Compound; System; Theory; Remark; Result
Ti_5/Gr; energetically preferred 3D or upright adsorption geometry; r²SCAN+rVV10; -; "shortest intracluster Ti–Ti distance 2.45 Å; shortest interatomic distance to C in the surface 2.32 Å; overall charge state of the cluster from Bader charge analysis 2.71 e; total Hirshfeld spin moment of the cluster 5.6 μ_B; cluster adhesion energy referenced to the unrelaxed gas-phase cluster in its supported shape (positive means bound) 5.04 eV"
2-atom Ti cluster on bare TiN(111), ending in Ti; lowest in energy among the flat-lying isomers; DFT-PBEsol; the slab's magnetism may be an artefact; "shortest intracluster Ti–Ti distance 2.37 Å; shortest interatomic distance to Ti in the surface 2.50 Å; overall charge state of the cluster from Bader charge analysis -0.16 e; total Hirshfeld spin moment of the cluster 0.2 μ_B; cluster adhesion energy referenced to the unrelaxed gas-phase cluster in its supported shape (positive means bound) 7.62 eV"
Ti_5 on clean α-Al2O3(0001); energetically preferred 3D or upright adsorption geometry; r²SCAN+rVV10; -; "shortest intracluster Ti–Ti distance 2.35 Å; shortest interatomic distance to O in the surface 2.05 Å; overall charge state of the cluster from Bader charge analysis 2.32 e; total Hirshfeld spin moment of the cluster 1.8 μ_B; cluster adhesion energy referenced to the unrelaxed gas-phase cluster in its supported shape (positive means bound) 8.32 eV"
a 2-atom Ti cluster on bare ZrN(100); lowest flat-lying form; r²SCAN+rVV10; -; "shortest intracluster Ti–Ti distance 2.61 Å; shortest interatomic distance to N in the surface 1.94 Å; overall charge state of the cluster from Bader charge analysis 0.46 e; total Hirshfeld spin moment of the cluster 1.8 μ_B; cluster adhesion energy referenced to the unrelaxed gas-phase cluster in its supported shape (positive means bound) 5.93 eV"